First-principles data

Compound & Case & Theory & Remark & Ru 3d5/2 core-electron binding energy (CEBE) from E$_{F}$ on a scale anchored to one measured line [eV] & Ru 3d5/2 relative binding energy (substrate line set to zero) [eV] & Initial-state contribution to the substrate-referenced ruthenium 3d5/2 binding-energy shift [eV] & Final-state contribution to the Ru 3d5/2 core-level shift relative to the substrate peak [eV] \\
\hline
clean (0001) surface of ruthenium & surface Ru atom (bonded to 9 Ru, and to W of the adsorbate; 0.1 Å below the adsorbate-free surface's top heavy atom) beside intact adsorbed WF6, areal coverage of 0.99 per square nanometer & r²SCAN ΔSCF on r²SCAN+rVV10 geometries & its lab check passed, but had no case like this & 279.56 & -0.44 & -0.60 & 0.16 \\